Computed values

Q: What does binary-encounter-Bethe (BEB) theory on Hartree-Fock orbitals with an ωB97M-V threshold give for gaseous Hf(NMe2)2(NEtMe) (name: bis(dimethylamido)(ethylmethylamido)hafnium) (remark: not checked against measurements; Hartree-Fock's electronic state may differ from DFT's)?
A: The electron-impact ionization rate constant (Maxwellian EEDF, T_e = 2 eV) is 2.7e-15 m³/s, the electron-impact ionization rate constant (Maxwellian EEDF, T_e = 3 eV) is 1.2e-14 m³/s, the electron-impact ionization rate constant (Maxwellian EEDF, T_e = 5 eV) is 5.2e-14 m³/s and the electron-impact ionization rate constant (Maxwellian EEDF, T_e = 10 eV) is 2.3e-13 m³/s.

Task: estimate the PBEsol result for vacancies created by randomly removing Al atoms in ScAl₃ [Pm3̄m, No. 221] (2.9 per 100 lattice sites, or 4% of the Al sites).
Answer: volumetric mass density 3.03 g/cm³ and volume change relative to the perfect crystal with the same number of lattice sites (uncertainty at least 0.5 percentage points) -0.5 %

Task: estimate the RPBE on r2SCAN+rVV10 geometries result for a lone rhenium (Re) atom on free-standing monolayer h-BN with a six-atom vacancy (one ring) singly H-terminated at each of 6 rim atoms (remark: the same calculation in r2SCAN+rVV10 missed its lab check; the path didn't fully converge; a second code binds it more weakly).
Answer: transition-state energy for penetration relative to the free atom 0.46 eV

Q: What does HSE06 give for Al₃Ni₂La [Cmcm, No. 63] (r2SCAN structure, axes c < b < a)?
A: The mean Fermi velocity v_F is 5.42 ×10⁵ m/s.